DFT results

LAK ΔSCF on r2SCAN geometries predicts that an O atom (bonded to 2 Hf at 2.05 to 2.14 Å and 1 Ti at 2.06 Å; 2.8 Å from the defect's centre; 2.1 Å into the amorphous HfO2 from the electrode's outer plane) at an N vacancy (in the electrode's outer plane against the amorphous HfO2) in a stack of amorphous HfO2 and amorphous SiO2 between TiN(001) electrodes with 1.7 more O per nm² (remark: atoms' shifts narrowly missed their lab check; one small model of the interface; the stack has a lower, rebuilt form; the shift's zero is unsure by a few tenths of an eV) has a ΔEB(O 1s) relative to the mean EB 3 to 5.5 Å from the metal in amorphous HfO2 without the defect of -0.71 eV. PBEsol ΔSCF on r2SCAN+rVV10 geometries predicts that an O atom (in C3H11AlNO3; bonded to H and O; accepting an H bond from O) of the adsorbed product of the step O-AlH2(NMe3)* + O3 → O-AlH(NMe3)(OOOH)* (earlier: AlH3(NMe3) binds at O-H and loses H as H2) on (101)-oriented α-cristobalite SiO2 with a single-silanol surface concentration of 4.9 × 10¹⁴ cm⁻² (coverage 0.61 per nm²) (remark: not checked against measurements; the product may have lower forms; less sure, as electrons probably drifted into a level that the hole pulls down) has an O 1s binding energy shift relative to O bonded to O in gas-phase O3 of -1.34 eV. HSE06 ΔSCF gives an O atom (bonded to 3 Al at 1.85 to 1.89 Å; 2.8 Å from the defect's centre; 3.5 Å into the amorphous Al2O3 from the interface at the N face (000-1) of GaN) at interstitial H (charge +1; 5.3 Å into the amorphous Al2O3 from the interface at the N face (000-1) of GaN) in a stack of Al2O3 layer on the (0001) surface of GaN (remark: atoms' shifts narrowly missed their lab check; one small model of the interface; the glass has partly ordered; includes a wider rearrangement of the stack) a change in the same atom's O 1s binding energy on introducing the defect of 0.38 eV. LAK ΔSCF on r2SCAN geometries predicts that a hydroxyl's O at interstitial H (charge +1) in amorphous form of InGaZnO4 (remark: a learned potential made the glass; without the cell's charged background, about 0.2 eV higher per unit of positive charge; some sites aren't minima in HSE06; some sites include a lasting rearrangement of the glass) has a chemical shift of the O 1s binding energy with respect to its average in the defect-free film, averaged over the 7 O atoms bound to 2 In and 1 Ga of 1.78 eV and a chemical shift of the O 1s binding energy with respect to its average in the defect-free film, averaged over the 9 O atoms bound to 1 In and 1 Ga of 1.29 eV. HSE06 ΔSCF on r2SCAN geometries gives an O atom (neighbours Ga at 1.87 Å (which has 4 O), In at 2.18 Å (5 O), In at 2.26 Å (3 O), In at 2.34 Å (6 O); 2.45 Å from the defect) at an O vacancy (charge 0; the missing O was bonded to 2 In and 1 Ga; nearest metals In at 1.4 Å, Ga at 1.8 Å, In at 2.9 Å, In at 3.3 Å and Zn at 3.5 Å) in amorphous In-Ga-Zn oxide (In:Ga:Zn = 3:1:1) (remark: not checked against measurements; a learned potential made the glass; includes a lasting rearrangement of the glass) an O 1s core-level binding energy shift relative to the O average in the defect-free film of 0.65 eV. r2SCAN ΔSCF gives an O atom (neighbours Ga at 1.88 Å (which has 4 O), Ga at 1.92 Å (4 O), In at 2.21 Å (5 O), In at 2.38 Å (5 O); 2.46 Å from the defect) at an O vacancy holding one H (charge +1; as H on metal; the missing O was bonded to 1 In, 2 Ga and 1 Zn; nearest metals Ga at 1.9 Å, In at 2.4 Å, Zn at 2.5 Å, Ga at 2.6 Å and Ga at 3.5 Å) in amorphous multicomponent oxide with In, Ga and Zn cations in a mole ratio of 3:2:1 (remark: not checked against measurements; a learned potential made the glass; without the cell's charged background, about 0.2 eV higher per unit of positive charge) an O 1s core-level binding energy shift relative to the O average in the defect-free film of 1.31 eV. r2SCAN ΔSCF on r2SCAN+rVV10 geometries predicts that an O atom (in C12H10Co2O6; bonded to C, and to Zr of the surface) of reacted dicobalt hexacarbonyl tert-butylacetylene (rearranged) on OH-terminated m-ZrO2(-111) (4.5 bridging OH nm⁻²) (coverage 0.75 per nm²) (remark: not checked against measurements; other products may be lower) has a core-level O 1s binding-energy shift (relative to O bonded to C in gaseous CCTBA) of -3.17 eV, an initial-state part of the O 1s shift (relative to O bonded to C in gaseous CCTBA) of -1.74 eV and a final-state (screening) part of the O 1s shift (relative to O bonded to C in gaseous CCTBA) of -1.43 eV. HSE06 ΔSCF predicts that an O atom (bonded to 1 Ga at 1.81 Å and 2 Zn at 1.92 to 1.93 Å; 5.3 Å from the defect's centre; 0.3 Å into the amorphous InGa3Zn2O8 from the interface) at an O vacancy (charge 0; 1.1 Å into the amorphous HfO2 from the interface) in a stack of amorphous HfO2 on an amorphous InGa3Zn2O8 substrate (remark: atoms' shifts narrowly missed their lab check; one small model of the interface) has a change in the same atom's O 1s binding energy on introducing the defect of 0.01 eV. PBEsol ΔSCF on r2SCAN+rVV10 geometries predicts that an O atom (in C4H9O; bonded to C, and to Si of the surface) of reacted tBuOH (split into C4H9O (on Si) and H (on Ge)) on Si0.5Ge0.5(100)-(2×1), with one H on each dimer atom (coverage 0.82 per nm²) (remark: not checked against measurements; one random arrangement of the alloy; other products may be lower) has a core-level O 1s binding-energy shift (relative to O bonded to H and C in gaseous tBuOH) of -2.14 eV. HSE06 ΔSCF on r2SCAN+rVV10 geometries gives an O atom (bonded to H and P; donating an H bond to O; O-P 1.53 Å) of intact adsorbed BuPO3H2 on hydroxylated anatase TiO2(001), with 4.7 terminal OH per nm² (coverage 0.78 per nm²) (remark: not checked against measurements; the real surface's full reconstruction is left out) a core-level O 1s binding-energy shift (relative to O bonded to H and P in gaseous BuPO3H2) of -1.53 eV. PBEsol ΔSCF on r2SCAN geometries gives Hf on Al's site next to O on N's site in wurtzite AlN (space group P63mc) (charge -2, atom: O with 3 Al at 1.78 to 1.99 Å, 1 Hf at 2.09 Å and 1 N at 2.31 Å, part of the defect) (remark: such values missed their lab check) an O 1s core-level shift with respect to O_N in the +1 charge state of -4.01 eV. HSE06 ΔSCF on r2SCAN+rVV10 geometries gives an O atom (in C4H13HfN2O; bonded to H and Hf; accepting an H bond from O) of the adsorbed product of the step O-Hf(NMe2)3* + H2O → O-Hf(NMe2)2(OH)* + HNMe2 (earlier: Hf(NMe2)4 binds at O-H and loses NMe2 as HNMe2) on hydroxylated hexagonal La2O3(0001), with 10.0 OH per nm² (coverage 0.83 per nm²) (remark: its lab check passed, but had no case like this; one of several forms of this termination; the surface is metastable, as it has a lower form; the substrate's O line converged slowly; the product may have lower forms; a little less sure, as it converged slowly) a XPS chemical shift of O 1s from the substrate component of 2.31 eV. HSE06 ΔSCF on r2SCAN geometries predicts that an O atom (neighbours Ga at 1.83 Å (which has 4 O), Ga at 1.89 Å (5 O), Ga at 2.01 Å (6 O)) in amorphous form of Ga2O3 (defect-free, quenched sample 6) (remark: not checked against measurements; a learned potential made the glass) has an O 1s core-level binding energy shift relative to the O average in the defect-free film of -0.05 eV. r2SCAN ΔSCF predicts that an O atom (neighbours Ga at 1.84 Å (which has 4 O), Ga at 1.95 Å (4 O), In at 2.12 Å (6 O); 2.35 Å from the defect) at interstitial H (charge -1; as H on metal; nearest metals Zn at 1.6 Å, Ga at 1.7 Å, Ga at 3.2 Å, Ga at 3.5 Å and Zn at 3.6 Å) in amorphous In-Ga-Zn oxide (In:Ga:Zn = 2:3:1) (remark: not checked against measurements; a learned potential made the glass; usually not the lowest form at this charge; without the cell's charged background, about 0.2 eV higher per unit of positive charge) has an O 1s core-level binding energy shift relative to the O average in the defect-free film of -0.45 eV. HSE06 ΔSCF predicts that an O atom (bonded to 1 Ga at 1.84 Å, 1 Zn at 1.99 Å and 1 In at 2.15 Å; 2.0 Å from the defect's centre; 1.9 Å into the amorphous InGaZn4O7 from the interface) at a Zn vacancy with added H (charge -1; 1.4 Å into the amorphous InGaZn4O7 from the interface) in a stack of amorphous HfO2 on an amorphous InGaZn4O7 substrate (remark: atoms' shifts narrowly missed their lab check; one small model of the interface; includes a wider rearrangement of the stack; the passivant doesn't stay bonded at the defect) has a change in the same atom's O 1s binding energy on introducing the defect of 0.22 eV. r2SCAN ΔSCF on r2SCAN+rVV10 geometries gives an O atom (in C4H10O2P; bonded to H and P, and to W of the surface) of reacted BuPO3H2 (split into C4H10O2P (on W) and OH (on W)) on bare W(110) surface (coverage 0.67 per nm²) (remark: not checked against measurements; other products may be lower) a core-level O 1s binding-energy shift (relative to O bonded to H and P in gaseous BuPO3H2, after adding the adsorbate-free surface's work function) of -1.52 eV, an initial-state part of the O 1s shift (relative to O bonded to H and P in gaseous BuPO3H2, after adding the adsorbate-free surface's work function) of 1.66 eV and a final-state (screening) part of the O 1s shift (relative to O bonded to H and P in gaseous BuPO3H2, after adding the adsorbate-free surface's work function) of -3.18 eV. PBEsol ΔSCF on HSE06 geometries predicts that an O atom (bonded to 3 Zr at 2.02 to 2.09 Å; 2.3 Å from the defect's centre; 5.2 Å into the amorphous Hf0.5Zr0.5O2 from the interface) at an O vacancy (charge 0; 5.6 Å into the amorphous Hf0.5Zr0.5O2 from the interface) in a stack of amorphous Hf0.5Zr0.5O2 on an amorphous SiO2 substrate (remark: atoms' shifts narrowly missed their lab check; one small model of the interface; includes a wider rearrangement of the stack) has a change in the same atom's O 1s binding energy on introducing the defect of 0.05 eV, an O 1s initial-state shift referenced to the same atom without the defect of 0.16 eV and a final-state (screening) contribution to the O 1s binding energy shift relative to the same atom in the defect-free structure of -0.11 eV. r2SCAN ΔSCF gives a vacancy of O next to interstitial H in ZrSiO4 (space group I41/amd) (charge -1, atom: O with 1 Si at 1.62 Å and 2 Zr at 2.25 to 2.34 Å, 4.1 Å from the defect) (remark: such values missed their lab check) an O 1s core-level shift (CLS) referenced to the ideal bulk crystal of -0.73 eV, an initial-state component of the oxygen 1s XPS chemical shift, referenced to the defect-free host of -0.67 eV and a core-hole screening component of the oxygen 1s XPS chemical shift vs. the defect-free crystal of -0.06 eV. r2SCAN ΔSCF predicts that an O atom (of a hydroxyl; neighbours Zn at 2.04 Å (which has 4 O), Zn at 2.14 Å (5 O), In at 2.21 Å (6 O); H at 1.015 Å; 1.01 Å from the defect) at interstitial H (charge -1; as a hydroxyl; nearest metals Zn at 2.3 Å, Zn at 2.5 Å, Zn at 2.7 Å, In at 2.7 Å and In at 2.7 Å) in a-In-Zn-O (cation ratio In:Zn = 1:3) (remark: a learned potential made the glass; it may ionize in a larger cell; metals trap two of the electrons, and in HSE06 such forms are almost never as stable as charge +1; without the cell's charged background, about 0.2 eV higher per unit of positive charge) has an O 1s core-level binding energy shift relative to the O average in the defect-free film of 0.83 eV. HSE06 ΔSCF gives an O atom (bonded to 2 Si at 1.61 to 1.65 Å with an angle of 134°; 3.4 Å from the defect's centre; 1.3 Å into the amorphous SiO2 from the interface) at a Ge dangling bond (backed by two Si and one Ge) (charge -1; 0.7 Å into the Si0.5Ge0.5 from the interface) in a stack of relaxed-Si0.5Ge0.5(001)/SiO2 heterostructure (remark: atoms' shifts narrowly missed their lab check; one small model of the interface; the alloy is an ordered stand-in) an O 1s core-electron binding energy shift (ΔCEBE), zeroed at the interior average of the amorphous SiO2 film without the defect of -1.40 eV. LAK ΔSCF on r2SCAN geometries predicts that an O atom (of a hydroxyl; neighbours In at 2.17 Å (which has 6 O), In at 2.20 Å (6 O); H at 0.972 Å; 0.97 Å from the defect) at interstitial H (charge -1; as a hydroxyl; nearest metals In at 2.4 Å, In at 2.6 Å, In at 2.8 Å, In at 2.8 Å and In at 3.5 Å) in a-In-Ga-O (cation ratio In:Ga = 3:1) (remark: a learned potential made the glass; it may ionize in a larger cell; metals trap two of the electrons, and in HSE06 such forms are almost never as stable as charge +1; includes a lasting rearrangement of the glass; without the cell's charged background, about 0.2 eV higher per unit of positive charge) has an O 1s core-level binding energy shift relative to the O average in the defect-free film of 1.52 eV. r2SCAN ΔSCF on HSE06 geometries gives an O atom (bonded to 2 Si at 1.59 to 1.60 Å with an angle of 133°; 3.0 Å from the defect's centre; 1.8 Å into the amorphous SiO2 from the interface at the C face (000-1) of 4H-SiC) at a C dangling bond (backed by three Si) with added F (charge 0; 0.2 Å into the 4H-SiC from the interface at the C face (000-1) of 4H-SiC) in a stack of SiO2 on the polar faces of 4H-SiC (remark: atoms' shifts narrowly missed their lab check; one small model of the interface) an O 1s core-electron binding energy shift (ΔCEBE), zeroed at the interior average of the amorphous SiO2 film without the defect of -0.71 eV. HSE06 ΔSCF on r2SCAN geometries gives an O atom (neighbours Ga at 1.89 Å (which has 4 O), Zn at 1.97 Å (3 O), Zn at 2.06 Å (4 O), Zn at 2.28 Å (5 O); 2.22 Å from the defect) at an O vacancy (charge +2; the missing O was bonded to 4 Zn; nearest metals Zn at 2.1 Å, Zn at 2.4 Å, Zn at 2.6 Å, Zn at 3.0 Å and Ga at 3.2 Å) in a-Ga-Zn-O (cation ratio Ga:Zn = 1:5) (remark: not checked against measurements; a learned potential made the glass; includes a lasting rearrangement of the glass; without the cell's charged background, about 0.2 eV higher per unit of positive charge) an O 1s core-level binding energy shift relative to the O average in the defect-free film of 0.83 eV. LAK ΔSCF on r2SCAN geometries gives an O atom (neighbours Ga at 1.83 Å (which has 4 O), Zn at 1.91 Å (4 O), Zn at 1.95 Å (4 O); 3.77 Å from the defect) at an O vacancy holding one H (charge -1; as H on metal; the missing O was bonded to 4 Zn; nearest metals Zn at 1.8 Å, Zn at 1.8 Å, Zn at 2.0 Å, Zn at 2.2 Å and Ga at 3.1 Å) in a-Ga-Zn-O (cation ratio Ga:Zn = 1:2) (remark: not checked against measurements; a learned potential made the glass; it may ionize in a larger cell; metals trap two of the electrons, and in HSE06 such forms are almost never as stable as charge +1; without the cell's charged background, about 0.2 eV higher per unit of positive charge) an O 1s core-level binding energy shift relative to the O average in the defect-free film of -0.66 eV. r2SCAN ΔSCF on r2SCAN+rVV10 geometries gives an O atom (bonded to C and Si) of intact adsorbed SiPh(OMe)3 on a-Al2O3 (7.2 OH/nm²) (coverage 0.45 per nm²) (remark: not checked against measurements; one small patch, and a learned potential made the glass; the surface is metastable, as it has a lower form) a core-level O 1s binding-energy shift (relative to O bonded to C and Si in gaseous SiPh(OMe)3) of 0.16 eV, an initial-state part of the O 1s shift (relative to O bonded to C and Si in gaseous SiPh(OMe)3) of 0.84 eV and a final-state (screening) part of the O 1s shift (relative to O bonded to C and Si in gaseous SiPh(OMe)3) of -0.68 eV. r2SCAN ΔSCF predicts that an O atom (neighbours Ga at 1.93 Å (which has 4 O), Zn at 2.02 Å (4 O), Zn at 2.02 Å (4 O), In at 2.11 Å (4 O); 3.98 Å from the defect) at an O vacancy (charge 0; the missing O was bonded to 1 In, 2 Ga and 1 Zn; nearest metals In at 1.6 Å, Ga at 2.0 Å, Zn at 2.1 Å, Ga at 2.2 Å and Zn at 3.6 Å) in amorphous multicomponent oxide with In, Ga and Zn cations in a mole ratio of 1:3:2 (remark: not checked against measurements; a learned potential made the glass) has an O 1s core-level binding energy shift relative to the O average in the defect-free film of 0.27 eV. HSE06 ΔSCF on r2SCAN geometries gives an O atom (of a hydroxyl; neighbours Zn at 2.00 Å (which has 5 O), In at 2.26 Å (6 O), In at 2.33 Å (6 O); H at 0.979 Å; 0.98 Å from the defect) at an O vacancy holding two H (charge +2; as one H on metal and a hydroxyl; the missing O was bonded to 3 In and 1 Ga; nearest metals Ga at 1.8 Å, In at 2.2 Å, In at 2.5 Å, In at 2.8 Å and In at 3.6 Å) in amorphous multicomponent oxide with In, Ga and Zn cations in a mole ratio of 10:1:1 (remark: a learned potential made the glass; includes a lasting rearrangement of the glass; without the cell's charged background, about 0.2 eV higher per unit of positive charge) an O 1s core-level binding energy shift relative to the O average in the defect-free film of 1.50 eV. HSE06 ΔSCF on r2SCAN+rVV10 geometries predicts that an O atom (bonded to C, and to Hf of the surface; O-C 1.27 Å, O-surface Hf 2.20 Å) of intact adsorbed dicobalt hexacarbonyl tert-butylacetylene on clean monoclinic HfO2(-111) slab (coverage 0.76 per nm²) (remark: not checked against measurements; at best metastable, as a reacted form is lower) has a core-level O 1s binding-energy shift (relative to O bonded to C in gaseous CCTBA) of -3.06 eV. HSE06 ΔSCF on r2SCAN geometries predicts that an O atom (neighbours In at 2.03 Å (which has 6 O), In at 2.03 Å (6 O), In at 2.10 Å (6 O); 3.63 Å from the defect) at an O vacancy holding one H (charge -1; as H on metal; the missing O was bonded to 3 In; nearest metals In at 1.8 Å, In at 2.1 Å, In at 2.4 Å, In at 3.4 Å and In at 3.6 Å) in a-In-Zn-O (cation ratio In:Zn = 5:1) (remark: not checked against measurements; a learned potential made the glass; it may ionize in a larger cell; metals trap two of the electrons, and in HSE06 such forms are almost never as stable as charge +1; without the cell's charged background, about 0.2 eV higher per unit of positive charge) has an O 1s core-level binding energy shift relative to the O average in the defect-free film of -0.42 eV. HSE06 ΔSCF on r2SCAN geometries predicts that an O atom (neighbours Zn at 1.89 Å (which has 3 O), Zn at 1.89 Å (4 O), In at 2.00 Å (5 O); 2.52 Å from the defect) at an O vacancy holding one H (charge -1; as H on metal; the missing O was bonded to 2 In and 2 Zn; nearest metals Zn at 1.7 Å, In at 1.8 Å, Zn at 2.0 Å, In at 2.4 Å and In at 3.5 Å) in amorphous multicomponent oxide with In, Ga and Zn cations in a mole ratio of 2:1:3 (remark: not checked against measurements; a learned potential made the glass; it may ionize in a larger cell; metals trap two of the electrons, and in HSE06 such forms are almost never as stable as charge +1; without the cell's charged background, about 0.2 eV higher per unit of positive charge) has an O 1s core-level binding energy shift relative to the O average in the defect-free film of -0.57 eV. LAK ΔSCF on r2SCAN geometries gives an O atom (neighbours Ga at 1.88 Å (which has 4 O), Ga at 1.94 Å (4 O), In at 2.23 Å (6 O), In at 2.31 Å (6 O)) in a-In-Ga-O (cation ratio In:Ga = 1:2) (defect-free, quenched sample 3) (remark: not checked against measurements; a learned potential made the glass) an O 1s core-level binding energy shift relative to the O average in the defect-free film of 0.74 eV. r2SCAN ΔSCF on HSE06 geometries gives an O atom (bonded to 1 H at 0.98 Å, 1 Zn at 1.97 Å, 1 Ga at 1.98 Å and 1 In at 2.45 Å; bonded to the added H; 1.6 Å into the amorphous In3GaZn2O8 from the interface) at an In vacancy with added 2 H (charge +1; 1.5 Å into the amorphous In3GaZn2O8 from the interface) in a stack of amorphous Al2O3 on an amorphous In3GaZn2O8 substrate (remark: atoms' shifts narrowly missed their lab check; one small model of the interface; includes a wider rearrangement of the stack) a change in the same atom's O 1s binding energy on introducing the defect of 2.33 eV.